Calculated properties

InGa2PAs2 in P3m1, +1% uniaxial strain along [11-20] by DFT-PBE => E_strained − E_unstrained 0.600 meV atom⁻¹, uniaxial stress σ (positive in tension) 0.827 GPa
CuScSSe in Pmm2 by PET-MAD-S 1.6 (machine-learned potential) => bulk modulus B 68 GPa
YInGa4N6 in Cm by DFT-PBE (remark: doubtful) => hole effective mass (harmonic mean over directions) 1.276 m0
PbSi9 in I-4, strained +3.6% in shear between [110] and [001] by WC (remark: doubtful: the gap is so narrow that the bands may be inverted) => hole effective mass (harmonic mean over directions) 0.213 m0
MgCd3Te4 in P3m1, [11-20] axis strained uniaxially by +2% by DFT-PBE => E_strained − E_unstrained 1.490 meV atom⁻¹, uniaxial stress σ (positive in tension) 0.707 GPa
LaCo3B4O12 in R32 by SevenNet-l3i5 (machine-learned potential) => average volume per atom 10.3 Å3/atom
BAlSb2 in P-4m2, [110] axis strained uniaxially by -1.2% by DFT-PBE => length of lattice vector a 4.016 Å, c-axis lattice parameter 5.942 Å, density ρ 4.876 g cm⁻³, average nearest-neighbor distance 2.439 Å, minimum distance from B to its nearest neighbors 2.375 Å, maximum first-shell bond length around boron 2.375 Å
SnGe3Te4 in Pm, (001) plane strained biaxially by -3% by vdW-DF => calculated band gap 0.00 eV
Hf2Zr3Al in R32 by PET-OMat-S (machine-learned potential) => E_form -0.12 eV/atom
cadmium metasilicate in C2/m, external pressure of 6 GPa by DFT-PBE => length of lattice vector a 12.73 Å, length of lattice vector b 2.869 Å, c-axis lattice parameter 6.031 Å, density ρ 5.887 g cm⁻³, average nearest-neighbor distance 1.808 Å [measured: CdSiO3 (P21/c) at ambient pressure: density = 4.928 g/cm³]
VW2N3 in R32, ordering with R32 symmetry, 67% of pairs unlike by DFT-PBE => density of states N(E) averaged over approximately EF ± 0.4 eV 0.488 states/eV per atom
TaNbN2 in P-6m2, lattice fixed to that of TaNbC2 by DFT-PBE (remark: doubtful) => density of states N(E) averaged over approximately EF ± 0.2 eV 0.084 states/eV per atom